Computed values

Meep, on r²SCAN with the gap of HSE06 gives FeGa2N3 (Cmc21) a wire grid polariser extinction ratio (ER) at 193 nm of 39.9 dB and a TM transmittance of the wire grid at 193 nm of 29 %.
Meep, on r²SCAN gives CaHf3C2N2 (R-3m) a wire grid polariser extinction ratio (ER) at 193 nm of 35.8 dB and a TM transmittance of the wire grid at 193 nm of 25 %.
Meep, on r²SCAN with the gap of HSE06 gives Mn3ScO6 (manganese scandium oxide) (Ibca, No. 73) a wire grid polariser extinction ratio (ER) at 193 nm of 34.3 dB and a TM transmittance of the wire grid at 193 nm of 26 %.
Meep, on r²SCAN with the gap of HSE06 predicts that YScN2 (yttrium scandium nitride) (R-3m, No. 166) has a wire grid polariser extinction ratio (ER) at 193 nm of 37.8 dB and a TM transmittance of the wire grid at 193 nm of 21 %.
Meep, on r²SCAN with the gap of HSE06 gives In3Ga3TeSe5Cl6 (P-1, No. 2) a wire grid polariser extinction ratio (ER) at 193 nm of 41.5 dB and a TM transmittance of the wire grid at 193 nm of 29 %.
Meep, on r²SCAN with the gap of HSE06 predicts that orthorhombic lithium gallium disulfide has a wire grid polariser extinction ratio (ER) at 193 nm of 40.7 dB and a TM transmittance of the wire grid at 193 nm of 19 %.
Meep, on r²SCAN gives MgHf3C2N2 (R-3m, No. 166) a wire grid polariser extinction ratio (ER) at 193 nm of 36.8 dB and a TM transmittance of the wire grid at 193 nm of 24 %.
Meep, on r²SCAN gives Pd5GaSe (palladium gallium selenide) (P4/mmm, No. 123) a wire grid polariser extinction ratio (ER) at 193 nm of 22.3 dB and a TM transmittance of the wire grid at 193 nm of 27 %.
Meep, on r²SCAN with the gap of HSE06 predicts that Mn3GaO6 (manganese gallium oxide) (Ia-3, No. 206) has a wire grid polariser extinction ratio (ER) at 193 nm of 36.4 dB and a TM transmittance of the wire grid at 193 nm of 24 %.
Meep, on r²SCAN+U with the gap of HSE06 predicts that Ni2Nb3SbO12 (Cmm2, No. 35) has a wire grid polariser extinction ratio (ER) at 193 nm of 35.3 dB and a TM transmittance of the wire grid at 193 nm of 28 %.
Meep, on r²SCAN+U with the gap of HSE06 predicts that Sr2NiWO6 (I4/m) has a wire grid polariser extinction ratio (ER) at 193 nm of 20.6 dB and a TM transmittance of the wire grid at 193 nm of 27 %.
Meep, on r²SCAN with the gap of HSE06 predicts that cubic trimagnesium dinitride has a wire grid polariser extinction ratio (ER) at 193 nm of 35.8 dB and a TM transmittance of the wire grid at 193 nm of 27 %.